Simulation summary

Within PBEsol, AgOF (C2/m) is found to have a volume per atom of 14.3 A^3/atom.

YVGe (P4/nmm) was studied in r2SCAN+D3(BJ), where its density of states N(E) averaged over approximately EF ± 0.2 eV equals 0.445 states/eV per atom, its spin polarization P close to the Fermi level equals 36.29 % and its highest spin magnetic moment among all atomic sites equals 0.263 μB.

Within HSE06, substitutional germanium on the aluminum site (site 2 of 2) in D022 niobium trialuminide (I4/mmm) (1 in 27) is found to have a density of states N(E) averaged over approximately EF ± 0.4 eV of 0.105 states/eV per atom.

The (100) surface of TiCo2NiSi2 (Pmn21) (3.6 Å film) was studied in LDA (remark: doubtful: it includes the strain energy of another functional's geometry), where its surface energy σ equals 2.30 J m-2.

MgZn3SeTe3 (Cm) was studied in HSE06, where its a-axis lattice constant equals 15.99 angstrom, its b-axis lattice constant equals 4.311 angstrom, its c-axis lattice parameter equals 7.482 angstrom, its D_calc equals 4.957 g/cc, its avg. NN distance rNN equals 2.589 angstrom and its β angle of the conventional unit cell equals 117.6 °.

A neutral nickel vacancy (site 3 of 3) in PtNi6AgAl8 (Cmmm) (32-atom cell, from the pure elements) was studied in GAM (remark: doubtful: it includes the strain energy of another functional's geometry), where its formation energy E_f equals 2.63 eV.

Within r2SCAN+rVV10, a neutral Sc vacancy in Sc2Ga2GeO8 (C2/m) (26-atom cell) is found to have a calculated E_gap (HOMO-LUMO) of 0.882 eV.

Within rev-vdW-DF2, substitutional niobium on the zirconium site in HfZr2TiSi8 (Amm2) (1 in 8) (remark: doubtful: it includes the strain energy of another functional's geometry) is found to have an energy of substitution of 0.99 eV.

Within MN15-L, neutral interstitial yttrium in Y3RhAl3Sn2 (P31m) (27-atom cell) (remark: doubtful: a label or description may not fit the structure that was computed) is found to have a density of states N(E) averaged over approximately EF ± 0.4 eV of 0.475 states/eV per atom.

Within r2SCAN+D3(BJ), the (110) surface of W (Pm-3n) (15.1 Å film) is found to have a WF of 4.69 eV. As measured, W (Im-3m) has a work function of 5.25 eV ((110) face, clean surface).

ZrGaAl2 (I4/mmm) was studied in HSEsol, where its density of states N(E) averaged over approximately EF ± 0.4 eV equals 0.253 states/eV per atom.

Within HSE06, F substituting for O (site 8 of 9) in Al2O3 (Pm) (1 in 18) (remark: doubtful: it includes the strain energy of another functional's geometry) is found to have an energy of substitution of 2.93 eV.